r²SCAN run on Ti2MnRh3 (Cmmm, orthorhombic) finished: L* = 77, a* = 1, colour coordinate b* = -3, C* value in CIELAB color space = 3
r²SCAN run on Mg (magnesium) (R-3m, rhombohedral) finished: Re(ε) at 633 nm = -32, imaginary part of the dielectric function at 633 nm = 7.5
r2SCAN+U shifted to the HSE06 gap run on V3O2F6 (P-1, triclinic) finished: refractive index at 589 nm at 38° to the c axis = 2.02, 589 nm refractive index along an indicatrix axis inclined at 31° to b = 2.18, index of refraction at 589 nm along a principal axis tilted 33° from a = 2.68
HSE run on Rb3Mn2GeBr9 (P-3m1, trigonal) finished: largest sphere-integrated Mn moment magnitude = 4.51 μ_B
r2SCAN+rVV10 run on NaAgSrI4 (Imma, orthorhombic) finished: V_zz(Sr) = -1.19 ×10²¹ V/m², η_Q(Sr) = 0.02, magnitude of the Sr quadrupole coupling constant = 8.79 MHz, position of the highest-frequency peak in the strontium NQR spectrum = 1.47 MHz
r²SCAN run on BaCuIn4 (Cmcm, orthorhombic) finished: E_f = -0.3 eV/atom
r²SCAN run on FePtCu (P21/m, monoclinic) finished: calculated band gap E_g = 0.0 eV
r²SCAN run on BiCd3GaO6 (R3m) finished: electron effective mass = 0.37 m0
r²SCAN run on HfCu4Zn8 (I4/mmm, tetragonal) finished: magnitude of the Cu quadrupole coupling constant = 9.33 MHz, position of the highest-frequency peak in the copper NQR spectrum = 5.38 MHz
r²SCAN run on AcInF6 (Fm-3m, cubic) finished: mean atomic volume = 23 Å³ per atom
r2SCAN+rVV10 run on C11H8F7N2O3PS (Pc, monoclinic) finished: V_zz(P) = -5.41 ×10²¹ V/m², η_Q(P) = 0.10, V_zz(S) = 2.90 ×10²¹ V/m², η_Q(S) = 0.21, magnitude of the S quadrupole coupling constant = 4.86 MHz, position of the highest-frequency peak in the sulfur NQR spectrum = 2.45 MHz
r2SCAN+rVV10 run on SrYAuTe3 (P21/m, monoclinic) finished: ratio of bulk to shear moduli (K/G) = 2.60, longitudinal wave speed c_L = 2.97 km s⁻¹, transverse elastic wave velocity v_t = 1.50 km s⁻¹, average sound velocity = 1.68 km s⁻¹, Debye temperature T_D = 160 K, κ_min = 0.34 W/mK
r2SCAN+rVV10 run on Ba6Bi2ON (Fm-3m, cubic) finished: DOS at the Fermi level (SOC included) = 0.35 per eV per atom
r²SCAN run on ScNi6Zn6 (Immm) finished: reflectivity at 450 nm = 54 %, reflectivity at 550 nm = 59 %, reflectivity at 633 nm = 66 %, reflectivity at 650 nm = 67 %
r²SCAN run on Ca2PN3 (Cmce) finished: mean atomic volume = 13 Å³ per atom
r2SCAN+U run on Cs2NpF7 (C2/c, monoclinic) finished: shortest Np–F distance = 2.11 Å, shortest Cs–F distance = 2.95 Å
r²SCAN run on FrRbSO4 (P3m1, trigonal) finished: density of states effective mass for electrons = 0.43 m0, CB effective density of states at 300 K = 7e+18 cm⁻³, CB1–CB2 separation = 1.54 eV, effective mass of a hole (m*_h) = 7.7 m0, m_dh* = 9.1 m0, VB effective density of states at 300 K = 6.9e+20 cm⁻³
r2SCAN+U run on Ni2CoSbO6 (P1, triclinic) finished: E_f = -1.3 eV/atom
r²SCAN run on CaMg5In2 (Immm, orthorhombic) finished: calculated band gap E_g = 0.0 eV
r²SCAN run on NbNi2Ir (P4/mmm, tetragonal), 193Ir Mössbauer spectrum finished: isomeric shift of iridium referred to Ir metal = 1.27 mm/s
r²SCAN run on HfPdSb (Pnma, orthorhombic) finished: mean interband ε″ (800–2500 nm) = 26
r²SCAN run on Y7Co2Bi2 (Imm2, orthorhombic) finished: mean Y Bader volume = 20.7 Å3, mean Co Bader volume = 36.2 Å3, mean Bi Bader volume = 43.0 Å3
r²SCAN run on PaIrAl (P-62m, hexagonal) finished: calculated band gap E_g = 0.0 eV
r2SCAN shifted to the HSE06 gap run on RaLa2PtO5 (P4/mbm, tetragonal) finished: refractive index extrapolated to infinite wavelength = 2.22, optical dielectric constant = 4.95, n(589 nm) = 2.29, long-wavelength Δn = 0.037, 589 nm birefringence = 0.047, V_d = 25